Relaxed structures from a DFT study of these cases:
- an O vacancy with added 2 H near the interface of orthorhombic Hf0.5Zr0.5O2(100) on amorphous SiO2
- an O vacancy near the interface of orthorhombic Hf0.5Zr0.5O2(100) on amorphous SiO2

They can include metastable forms and reference structures, such as a clean host or a free molecule. Learned potentials proposed many of the starting structures, and made any amorphous part.

A periodic cell (H2Hf25O173Si37Zr25), relaxed in r2SCAN:
262
Lattice="11.3069 0 0 0.0483 11.343 0 0 0 25.8547" pbc="T T T"
O 9.699 7.996 -0.002
O 11.206 10.261 0.027
O 6.73 1.069 0.144
O 2.876 6.004 0.161
O 4.938 7.656 0.231
O 9.311 1.868 0.268
O 0.352 6.774 0.301
O 7.264 8.836 0.261
O 4.885 4.12 0.404
O 2.46 10.92 0.374
Zr 2.43 1.843 0.943
Zr 9.123 4.119 0.92
Hf 1.095 4.971 0.943
Hf 3.565 9.308 1.097
Zr 11.338 8.594 1.182
Zr 4.649 5.848 1.294
Zr 6.84 10.701 1.268
Hf 10.481 0.6 1.42
Hf 5.919 2.779 1.352
Hf 8.252 7.402 1.397
O 8.805 10.729 1.729
O 4.266 1.586 1.762
O 10.924 3.668 1.802
O 6.597 6.206 1.875
O 1.898 8.419 1.902
O 0.959 1.081 2.444
O 7.704 3.319 2.41
O 2.035 3.418 2.423
O 5.356 10.076 2.431
O 9.944 7.919 2.533
O 8.921 5.603 2.552
O 6.502 1.025 2.724
O 3.237 5.595 2.68
O 4.219 7.898 2.681
O 11.055 10.231 2.673
O 0.729 6.092 2.921
O 5.302 4.021 3.019
O 7.513 8.639 2.996
O 3.039 10.695 3.008
O 9.804 1.607 3.093
Zr 4.621 0.514 3.611
Zr 0.269 2.847 3.601
Zr 7.09 5.111 3.626
Zr 2.495 7.322 3.68
Zr 9.28 9.694 3.707
Hf 7.969 1.815 3.998
Hf 3.418 4.076 4.019
Hf 10.345 6.289 3.983
Hf 5.665 8.584 4.012
Hf 1.282 10.87 3.966
O 3.457 1.957 4.412
O 10.324 4.222 4.49
O 1.258 8.787 4.487
O 8.106 11.112 4.521
O 5.906 6.503 4.586
O 0.514 1.267 5.01
O 7.321 3.556 5.042
O 9.622 8.081 5.003
O 5.095 10.361 5.05
O 1.666 3.545 5.225
O 2.766 5.804 5.154
O 8.494 5.84 5.181
O 6.19 1.336 5.293
O 3.982 8.094 5.256
O 10.718 10.377 5.259
O 0.191 6.498 5.715
O 7.018 8.871 5.72
O 2.48 11.056 5.71
O 9.17 2.012 5.753
O 4.582 4.146 5.751
Zr 0.075 8.615 6.242
Zr 2.331 1.785 6.267
Zr 9.098 4.096 6.279
Zr 6.855 10.948 6.282
Zr 4.785 6.203 6.41
Hf 8.12 7.403 6.52
Hf 10.391 0.638 6.566
Hf 5.9 2.921 6.645
Hf 1.403 5.121 6.644
Hf 3.669 9.637 6.586
O 10.94 3.966 7.145
O 1.916 8.537 7.108
O 4.148 1.696 7.154
O 8.688 10.821 7.175
O 0.835 1.133 7.578
O 9.864 7.997 7.639
O 5.448 10.187 7.689
O 7.68 3.394 7.78
O 3.195 5.576 7.794
O 8.761 5.727 7.78
O 11.096 10.238 7.805
O 1.961 3.378 7.949
O 4.212 7.979 7.891
O 6.538 1.152 7.97
O 0.746 6.255 8.329
O 9.776 1.696 8.429
O 7.543 8.528 8.445
O 3.087 10.798 8.371
O 5.219 3.669 8.652
Zr 6.875 5.276 8.686
Zr 4.729 0.659 8.938
Zr 0.119 2.89 8.931
Zr 2.456 7.434 8.861
Zr 9.346 9.864 8.876
Hf 1.256 10.87 9.139
Hf 10.196 6.46 9.168
H 7.865 7.943 9.152
Hf 5.544 8.725 9.319
Hf 7.942 1.956 9.367
H 5.559 3.218 9.446
Hf 3.228 4.086 9.433
O 5.601 6.572 9.626
O 1.19 8.798 9.642
O 10.267 4.398 9.788
O 3.479 1.962 9.997
O 8.287 11.291 9.997
O 0.667 1.254 10.093
O 9.574 8.252 10.218
O 2.646 5.884 10.325
O 5.089 10.498 10.289
O 8.427 6.087 10.388
O 10.746 10.463 10.365
O 7.256 3.746 10.453
O 6.16 1.499 10.606
O 1.561 3.602 10.642
O 3.867 8.227 10.564
O 6.946 8.94 10.939
O 11.271 6.611 11.011
O 9.175 2.252 11.122
O 4.579 4.291 11.083
O 2.235 10.844 11.149
Zr 2.167 1.561 11.537
Zr 8.984 4.356 11.461
Zr 4.436 6.404 11.459
Zr 0.143 8.729 11.452
Hf 9.957 0.455 11.685
Zr 6.717 10.976 11.671
Hf 1.18 5.345 11.899
Hf 8.239 7.611 11.858
O 6.367 6.409 12.149
Hf 5.896 3.094 12.156
O 1.818 8.255 12.306
Hf 3.357 9.533 12.337
O 10.835 4.051 12.511
O 0.237 1.53 12.602
O 8.436 11.133 12.607
O 2.984 5.843 12.876
O 9.898 8.231 12.891
O 3.463 1.004 12.99
O 8.756 5.862 12.999
O 10.965 10.382 12.956
O 6.076 1.3 13.129
O 5.173 10.413 13.116
O 4.601 7.781 13.187
O 1.873 3.312 13.277
O 7.445 3.848 13.267
Si 0.25 2.923 13.401
O 7.276 8.33 13.539
O 4.52 3.458 13.619
Si 6.093 7.278 13.568
Si 4.794 0.532 13.801
O 0.768 5.915 13.817
Si 10.335 9.327 14.032
Si 7.807 5.2 14.165
O 2.704 9.892 14.195
Si 3.134 3.538 14.406
Si 2.256 6.158 14.363
O 6.475 6.067 14.621
O 0.303 8.765 14.834
O 11.024 2.728 14.864
O 9.194 9.637 15.136
O 2.845 4.906 15.212
O 2.528 7.477 15.231
Si 1.871 8.965 15.207
O 4.769 0.705 15.424
O 2.845 2.365 15.489
O 8.693 5.027 15.499
O 0.356 0.319 15.964
Si 11.06 1.796 16.183
Si 4.093 1.857 16.381
O 9.522 7.388 16.461
O 9.506 1.603 16.581
O 5.041 3.183 16.553
Si 9.206 8.976 16.633
Si 9.413 5.801 16.74
O 1.78 9.588 16.719
O 10.809 5.04 17.058
Si 0.537 10.534 17.15
O 0.547 2.656 17.298
O 7.491 3.09 17.32
O 7.779 9.167 17.429
O 10.44 9.724 17.396
Si 8.698 2.183 17.849
Si 6.035 3.599 17.763
O 3.67 1.411 17.886
Si 11.088 3.828 18.115
O 8.635 5.591 18.125
O 6.096 5.173 18.167
O 0.783 0.037 18.501
O 8.096 0.935 18.663
O 9.737 3.108 18.695
Si 7.072 8.929 18.9
Si 7.338 5.825 19.024
O 5.568 2.753 19.058
O 5.457 9.064 19.182
O 0.674 4.333 19.334
O 7.318 7.398 19.312
Si 4.257 1.855 19.353
O 1.285 6.909 19.68
O 7.78 9.973 19.911
Si 8.443 0.073 19.98
O 0.571 9.385 20.034
Si 0.31 10.962 19.975
O 4.72 0.537 20.138
O 10.061 11.239 20.129
O 3.299 2.667 20.396
O 7.478 5.073 20.44
Si 1.17 5.444 20.366
O 3.088 8.737 20.419
Si 1.551 8.246 20.561
Si 4.694 8.798 20.613
O 2.639 5.109 20.916
O 0.997 0.441 21.134
O 7.959 0.919 21.242
O 5.085 4.377 21.205
Si 3.574 3.918 21.429
O 5.199 7.447 21.355
Si 4.697 0.166 21.72
Si 6.584 4.629 21.71
O 0.19 5.532 21.657
O 5.081 9.94 21.702
O 1.058 7.96 22.083
O 7.215 3.27 22.288
O 3.267 0.417 22.366
Si 7.233 1.673 22.433
Si 1.698 0.654 22.559
O 5.744 1.064 22.56
Si 0.456 6.635 22.822
O 6.499 5.779 22.85
Si 5.465 7.03 22.902
O 3.378 3.682 23.025
O 1.401 2.136 23.142
O 4.088 6.692 23.661
O 10.401 6.781 23.671
O 1.24 10.918 23.667
O 8.1 1.389 23.775
O 6.172 8.23 23.755
O 1.619 6.226 23.85
Si 2.513 2.853 24.123
Si 2.823 6.956 24.675
O 3.317 1.732 24.95
O 2.647 8.482 25.181
Si 7.933 1.898 25.274
Si 10.193 6.453 25.261
Si 5.88 8.681 25.262
Si 1.157 11.093 25.256
O 1.876 3.585 25.476
O 10.688 4.801 25.506
O 7.446 3.404 25.624
O 5.214 10.109 25.648
O 0.604 1.22 25.771
O 8.641 5.907 25.802

A periodic cell (H2Hf25O173Si37Zr25), relaxed in r2SCAN:
262
Lattice="11.3069 0 0 0.0483 11.343 0 0 0 25.8547" pbc="T T T"
O 9.666 8.018 0.012
O 6.71 1.109 0.137
O 2.857 6.028 0.166
O 4.909 7.677 0.221
O 9.29 1.905 0.276
O 0.321 6.792 0.318
O 7.233 8.846 0.312
O 2.431 10.938 0.347
O 4.872 4.144 0.406
Zr 2.422 1.873 0.943
Zr 9.101 4.144 0.949
Hf 1.073 4.986 0.943
Hf 3.523 9.32 1.042
Zr 11.308 8.636 1.158
Zr 6.821 10.743 1.249
Zr 4.625 5.868 1.302
Hf 10.477 0.645 1.406
Hf 5.902 2.809 1.363
Hf 8.236 7.429 1.443
O 8.796 10.744 1.725
O 4.258 1.605 1.755
O 10.904 3.687 1.811
O 6.562 6.266 1.909
O 1.855 8.447 1.879
O 0.952 1.12 2.437
O 7.689 3.339 2.426
O 2.017 3.443 2.421
O 5.32 10.064 2.364
O 8.89 5.642 2.587
O 4.128 7.892 2.626
O 9.94 7.969 2.562
O 11.085 10.276 2.633
O 6.489 1.023 2.726
O 3.206 5.601 2.679
O 0.692 6.115 2.946
O 5.29 4.045 3.021
O 3.031 10.717 2.988
O 9.794 1.609 3.098
O 7.507 8.65 3.106
Zr 4.6 0.52 3.609
Zr 0.263 2.88 3.618
Zr 7.066 5.143 3.669
Zr 2.405 7.312 3.671
Zr 9.355 9.776 3.686
Hf 5.512 8.572 3.908
Hf 7.959 1.825 4.005
Hf 3.412 4.099 4.033
Hf 10.301 6.335 4.032
Hf 1.286 10.914 3.963
O 3.462 1.98 4.403
O 10.31 4.259 4.498
O 1.232 8.817 4.477
O 8.095 11.101 4.526
O 5.829 6.509 4.569
H 7.57 8.706 4.842
O 0.525 1.302 5.008
O 7.316 3.571 5.047
O 5.129 10.351 4.991
O 9.57 8.156 5.064
O 1.666 3.571 5.226
O 2.759 5.828 5.169
O 8.472 5.875 5.227
O 3.932 8.125 5.211
O 10.745 10.425 5.234
O 6.198 1.357 5.303
O 9.171 2.028 5.74
O 0.187 6.534 5.722
O 7.019 8.792 5.652
O 2.502 11.083 5.683
O 4.574 4.16 5.76
Zr 2.335 1.812 6.277
Zr 9.095 4.101 6.29
Zr 0.081 8.654 6.257
Zr 6.859 11.008 6.313
Zr 4.775 6.225 6.429
Hf 10.387 0.659 6.59
Hf 3.655 9.65 6.576
Hf 5.895 2.943 6.658
Hf 1.401 5.145 6.672
Hf 8.181 7.387 6.738
O 4.156 1.706 7.142
O 10.946 3.975 7.145
O 1.919 8.544 7.117
O 8.71 10.867 7.142
O 0.848 1.129 7.579
O 5.423 10.194 7.577
O 9.957 7.949 7.696
O 7.682 3.385 7.789
O 3.217 5.579 7.805
O 8.793 5.697 7.818
O 11.067 10.238 7.802
O 1.97 3.385 7.945
O 4.238 7.975 7.861
O 6.54 1.144 7.961
O 7.593 8.688 8.308
O 9.783 1.723 8.422
O 0.781 6.235 8.362
O 3.072 10.795 8.358
O 5.232 3.675 8.656
Zr 6.91 5.255 8.76
Zr 4.722 0.621 8.932
Zr 0.136 2.887 8.94
Zr 2.507 7.446 8.892
Zr 9.271 9.798 8.879
Hf 1.236 10.848 9.139
Hf 10.232 6.444 9.225
Hf 5.747 8.622 9.202
Hf 7.95 1.945 9.378
H 5.55 3.182 9.435
Hf 3.242 4.081 9.446
O 5.589 6.526 9.626
O 1.205 8.786 9.651
O 10.292 4.37 9.812
O 3.482 1.946 9.977
O 8.293 11.294 9.977
O 0.658 1.236 10.099
O 5.216 10.431 10.154
O 2.658 5.874 10.339
O 9.619 8.217 10.253
O 8.448 6.035 10.404
O 10.741 10.435 10.37
O 7.267 3.728 10.466
O 6.146 1.488 10.596
O 1.579 3.584 10.649
O 3.898 8.207 10.56
O 7.002 8.917 10.921
O 11.29 6.58 11.044
O 9.178 2.23 11.133
O 4.584 4.27 11.091
O 2.277 10.833 11.141
Zr 2.181 1.545 11.531
Zr 9.005 4.327 11.491
Zr 4.441 6.406 11.469
Zr 0.136 8.714 11.459
Zr 6.728 10.943 11.631
Hf 9.978 0.433 11.685
Hf 8.258 7.59 11.834
Hf 1.205 5.324 11.926
O 6.38 6.403 12.141
Hf 5.899 3.076 12.167
O 1.818 8.213 12.306
Hf 3.356 9.475 12.319
O 10.854 4.029 12.528
O 0.26 1.51 12.612
O 8.446 11.096 12.576
O 3.007 5.825 12.899
O 9.909 8.208 12.905
O 3.483 1.046 12.986
O 8.773 5.842 13.007
O 10.978 10.364 12.964
O 6.1 1.279 13.127
O 5.153 10.413 13.052
O 4.617 7.771 13.195
O 1.887 3.308 13.29
O 7.455 3.834 13.274
Si 0.27 2.9 13.415
O 7.293 8.327 13.525
O 4.544 3.458 13.64
Si 6.115 7.272 13.561
Si 4.804 0.521 13.777
O 0.788 5.893 13.841
Si 10.344 9.307 14.039
Si 7.817 5.189 14.169
O 2.713 9.872 14.182
Si 3.152 3.526 14.417
Si 2.276 6.14 14.385
O 6.489 6.062 14.618
O 0.314 8.75 14.844
O 11.029 2.707 14.874
O 9.207 9.63 15.143
O 2.864 4.889 15.235
O 2.546 7.465 15.243
Si 1.886 8.952 15.204
O 4.774 0.675 15.406
O 2.856 2.345 15.492
O 8.696 5.015 15.508
O 0.367 0.306 15.967
Si 11.068 1.78 16.195
Si 4.108 1.826 16.372
O 5.057 3.152 16.544
O 9.521 7.38 16.47
O 9.516 1.576 16.601
Si 9.215 8.971 16.639
Si 9.417 5.792 16.744
O 1.799 9.579 16.717
O 10.812 5.029 17.061
Si 0.553 10.518 17.148
O 0.55 2.645 17.311
O 7.502 3.08 17.316
O 7.788 9.176 17.434
O 10.456 9.709 17.403
Si 6.042 3.584 17.753
O 3.688 1.387 17.882
Si 8.7 2.17 17.857
Si 11.086 3.819 18.121
O 8.642 5.582 18.132
O 6.099 5.16 18.151
O 0.805 0.022 18.498
O 8.077 0.938 18.68
O 9.737 3.097 18.703
Si 7.073 8.93 18.9
Si 7.335 5.819 19.012
O 5.574 2.748 19.055
O 5.46 9.079 19.196
Si 4.262 1.85 19.348
O 0.66 4.335 19.345
O 7.302 7.393 19.29
O 1.264 6.915 19.695
O 7.793 9.96 19.919
Si 8.444 0.067 19.986
Si 0.317 10.974 19.971
O 4.721 0.54 20.149
O 0.576 9.401 20.073
O 10.067 11.252 20.108
O 3.299 2.671 20.383
O 7.47 5.083 20.437
Si 1.149 5.448 20.376
O 3.09 8.722 20.432
Si 1.548 8.247 20.581
Si 4.696 8.802 20.623
O 2.618 5.111 20.925
O 0.995 0.483 21.117
O 5.074 4.392 21.185
O 7.968 0.892 21.265
Si 3.567 3.923 21.418
O 5.215 7.454 21.364
Si 4.689 0.171 21.731
Si 6.572 4.63 21.697
O 0.166 5.536 21.667
O 5.063 9.943 21.72
O 1.056 7.956 22.104
O 7.202 3.264 22.259
O 3.259 0.44 22.369
Si 7.23 1.671 22.432
Si 1.689 0.689 22.544
O 5.743 1.06 22.572
Si 0.437 6.635 22.835
O 6.487 5.763 22.855
Si 5.469 7.027 22.91
O 3.387 3.69 23.019
O 1.394 2.168 23.134
O 1.214 10.954 23.647
O 4.078 6.704 23.656
O 10.385 6.796 23.689
O 8.097 1.422 23.781
O 6.195 8.209 23.773
O 1.601 6.212 23.859
Si 2.507 2.879 24.119
Si 2.808 6.958 24.664
O 3.303 1.757 24.951
O 2.618 8.49 25.151
Si 1.128 11.132 25.234
Si 7.917 1.941 25.274
Si 10.165 6.472 25.278
Si 5.875 8.69 25.266
O 1.865 3.614 25.471
O 10.657 4.818 25.516
O 7.431 3.444 25.634
O 5.211 10.129 25.604
O 0.59 1.26 25.762
O 8.618 5.936 25.845
O 11.171 10.303 25.852

A periodic cell (H2Hf25O173Si37Zr25, charge +4), relaxed in HSE06:
262
Lattice="11.3069 0 0 0.0483 11.343 0 0 0 25.8547" pbc="T T T"
O 8.6 5.934 0.018
O 9.655 8.03 0.007
O 11.192 10.324 0.027
O 6.772 1.071 0.147
O 2.836 6.062 0.238
O 4.934 7.739 0.195
O 9.314 1.917 0.274
O 7.248 8.861 0.286
O 2.452 10.974 0.343
O 0.258 6.77 0.356
O 4.927 4.189 0.67
Hf 1.031 4.946 0.832
Zr 2.459 1.871 0.903
Zr 9.102 4.128 0.911
Hf 3.548 9.349 0.998
Zr 11.306 8.638 1.131
Hf 5.981 2.716 1.332
Zr 4.64 6.009 1.258
Zr 6.855 10.714 1.266
Hf 10.499 0.635 1.396
Hf 8.255 7.445 1.429
O 4.269 1.582 1.775
O 10.895 3.742 1.829
O 8.812 10.758 1.757
O 1.862 8.491 1.89
O 6.527 6.293 2.085
O 2.034 3.492 2.428
O 0.952 1.139 2.454
O 7.685 3.408 2.451
O 9.97 7.961 2.539
O 5.407 10.137 2.474
O 8.909 5.664 2.602
O 4.209 7.994 2.618
O 6.519 1.078 2.736
O 11.068 10.27 2.659
O 3.541 5.645 2.867
O 0.833 6.117 2.948
O 7.544 8.686 3.029
O 3.041 10.75 3.025
O 9.803 1.651 3.094
O 5.335 3.74 3.265
Zr 4.6 0.523 3.592
Zr 0.249 2.861 3.591
Zr 2.456 7.4 3.551
Zr 7.178 5.2 3.7
Zr 9.308 9.762 3.679
Hf 7.995 1.835 4.012
H 5.667 3.213 4.001
Hf 10.416 6.295 3.962
Hf 5.687 8.631 3.988
Hf 1.275 10.915 3.963
Hf 3.303 4.062 4.057
O 3.475 1.985 4.482
O 10.347 4.245 4.519
O 1.277 8.811 4.496
O 8.132 11.157 4.543
O 6.042 6.574 4.894
O 0.512 1.302 5.03
O 9.639 8.127 4.996
O 7.288 3.61 5.088
O 5.096 10.357 5.06
O 8.564 5.844 5.216
O 2.676 5.868 5.182
O 3.932 8.096 5.172
O 6.173 1.357 5.315
O 1.643 3.569 5.26
O 10.742 10.394 5.255
O 4.651 4.293 5.729
O 0.162 6.551 5.724
O 7.029 8.909 5.719
O 2.484 11.095 5.722
O 9.173 2.057 5.771
Zr 4.354 6.349 6.205
Zr 0.136 8.652 6.248
Zr 2.305 1.797 6.3
Zr 9.084 4.07 6.311
Zr 6.867 10.966 6.287
Hf 8.282 7.515 6.401
Hf 10.389 0.635 6.597
Hf 3.677 9.701 6.607
Hf 5.842 2.89 6.716
Hf 1.288 5.146 6.707
O 1.97 8.555 7.111
O 4.126 1.792 7.242
O 10.845 4.1 7.248
O 8.684 10.81 7.185
O 0.828 1.15 7.599
O 9.902 7.973 7.59
O 3.086 5.657 7.711
O 5.455 10.235 7.703
O 7.631 3.451 7.778
O 8.392 5.873 7.812
O 4.317 7.932 7.757
O 11.082 10.239 7.81
O 1.925 3.412 7.95
O 6.522 1.19 7.972
O 7.494 8.446 8.296
O 9.785 1.732 8.412
O 5.233 4.087 8.356
O 0.72 6.311 8.354
O 3.104 10.809 8.361
Zr 2.485 7.442 8.871
Zr 9.337 9.808 8.891
Zr 4.765 0.659 9.01
Zr 0.162 2.87 8.996
H 7.797 7.813 8.96
Zr 6.914 5.081 9.131
Hf 10.171 6.382 9.18
Hf 1.266 10.837 9.172
Hf 5.573 8.765 9.322
Hf 7.977 1.877 9.392
Hf 3.382 4.041 9.361
O 5.772 6.64 9.527
O 1.202 8.781 9.623
O 10.256 4.353 9.815
O 8.304 11.248 9.939
O 3.553 1.996 10.013
O 0.653 1.227 10.118
O 2.716 5.828 10.246
O 9.547 8.152 10.151
O 5.08 10.492 10.325
O 3.886 8.178 10.428
O 10.736 10.386 10.365
O 7.329 3.648 10.493
O 8.424 5.945 10.45
O 6.211 1.423 10.625
O 1.606 3.556 10.626
O 6.998 8.945 10.845
O 4.743 4.356 10.97
O 11.281 6.556 10.978
O 2.247 10.857 11.112
O 9.205 2.193 11.153
Zr 4.423 6.414 11.427
Zr 0.154 8.655 11.453
Zr 2.185 1.552 11.554
Zr 9.061 4.269 11.587
Hf 10.028 0.4 11.722
Zr 6.73 10.936 11.721
Hf 8.228 7.573 11.846
Hf 1.226 5.286 11.865
O 6.352 6.431 12.094
Hf 5.9 3.035 12.16
O 1.862 8.24 12.216
Hf 3.349 9.575 12.39
O 10.883 3.99 12.526
O 0.295 1.486 12.621
O 8.46 11.101 12.569
O 3.028 5.818 12.816
O 9.89 8.195 12.843
O 10.983 10.306 12.949
O 3.483 0.902 12.955
O 8.745 5.832 13.011
O 6.087 1.261 13.139
O 4.591 7.801 13.099
O 5.208 10.378 13.143
O 7.434 3.844 13.239
O 1.902 3.274 13.266
Si 0.295 2.868 13.446
O 4.492 3.403 13.523
Si 6.074 7.293 13.523
O 7.253 8.347 13.459
Si 4.812 0.497 13.828
O 0.826 5.872 13.754
Si 10.336 9.253 14.035
Si 7.774 5.196 14.182
O 2.664 9.869 14.188
Si 2.3 6.129 14.327
Si 3.158 3.498 14.405
O 6.434 6.08 14.561
O 0.317 8.656 14.776
O 11.041 2.671 14.882
O 9.199 9.567 15.122
O 2.905 4.888 15.163
O 2.574 7.452 15.171
Si 1.857 8.91 15.209
O 4.769 0.681 15.431
O 2.861 2.327 15.465
O 8.626 5.02 15.515
O 0.344 0.278 15.994
Si 11.04 1.75 16.224
Si 4.094 1.834 16.4
O 5.02 3.171 16.535
O 9.502 7.349 16.451
O 9.479 1.573 16.567
Si 9.189 8.932 16.646
O 1.755 9.524 16.702
Si 9.382 5.772 16.764
O 10.766 4.982 17.037
Si 0.528 10.481 17.167
O 0.517 2.619 17.33
O 7.459 3.063 17.284
O 7.768 9.139 17.431
O 10.436 9.671 17.384
Si 8.654 2.152 17.83
Si 6.019 3.59 17.752
O 3.658 1.386 17.887
Si 11.035 3.795 18.128
O 6.091 5.158 18.16
O 8.623 5.58 18.152
O 0.858 11.287 18.522
O 8.043 0.91 18.638
O 9.684 3.073 18.684
Si 7.052 8.918 18.907
O 5.541 2.748 19.04
Si 7.316 5.817 19.036
O 5.437 9.061 19.188
Si 4.242 1.848 19.349
O 7.281 7.387 19.317
O 0.59 4.327 19.354
O 1.19 6.902 19.707
O 7.766 9.964 19.909
Si 8.418 0.069 19.958
Si 0.28 10.942 19.991
O 10.042 11.271 20.086
O 4.707 0.546 20.154
O 0.494 9.37 20.158
O 3.276 2.667 20.376
Si 1.104 5.432 20.374
O 3.04 8.715 20.378
O 7.452 5.078 20.461
Si 1.513 8.226 20.583
Si 4.64 8.791 20.592
O 2.585 5.106 20.897
O 0.975 0.457 21.125
O 7.954 0.933 21.219
O 5.05 4.4 21.18
Si 3.545 3.93 21.38
O 5.123 7.443 21.367
Si 4.679 0.155 21.723
Si 6.542 4.63 21.707
O 0.166 5.501 21.706
O 4.996 9.921 21.704
O 1.114 7.906 22.135
O 7.141 3.264 22.306
O 3.261 0.456 22.39
Si 7.215 1.666 22.404
Si 1.687 0.661 22.529
O 5.757 1.002 22.581
Si 0.436 6.615 22.841
O 6.437 5.772 22.867
Si 5.426 7.035 22.893
O 3.36 3.699 22.992
O 1.389 2.121 23.17
O 4.064 6.718 23.72
O 10.376 6.807 23.691
O 6.163 8.242 23.737
O 1.225 10.929 23.655
O 8.112 1.409 23.752
O 1.555 6.205 23.947
Si 2.519 2.865 24.076
Si 2.781 6.966 24.684
O 3.359 1.812 24.974
Si 7.955 1.912 25.235
O 2.598 8.493 25.207
Si 5.901 8.741 25.217
Si 1.142 11.144 25.222
Si 10.134 6.477 25.257
O 1.871 3.602 25.445
O 10.612 4.803 25.477
O 7.431 3.4 25.646
O 5.233 10.159 25.655
O 0.615 1.265 25.783
